Simulation summary

crystal  system  theory  remark  slope of the formation energy with tensile biaxial strain in the (001) plane (charge -2, Fermi level at the valence band top) [meV/%]  slope of the formation energy with tensile strain under uniaxial stress along [100] (charge -2, Fermi level at the valence band top, minimum over orientations) [meV/%]  slope of the formation energy with tensile strain under uniaxial stress along [100] (charge -2, Fermi level at the valence band top, maximum over orientations) [meV/%]
β-Si3N4  Ti_Si-P_Si associate, in its lowest form at each charge  DD-r2SCAN  the supercell may bias an open shell's anisotropy; not checked against measurements  -364  -207  -54